Computed values

O vacancy complexed with NH near the amorphous HfO₂/monolayer WS₂ interface, in the amorphous HfO₂, 1.1 Å away from interface 1 by TASK (remark: one site in one model; one charge is only metastable; the glass itself may hold the carrier; the passivant doesn't stay bonded at the defect; the same calculation in HSE06 missed its lab check) → defect level (+3/+2) above the valence band edge of monolayer WS₂ -0.77 eV